Simulation summary

SCAN run on InB2Sb3 (Imm2) finished: calculated band gap = 0.00 eV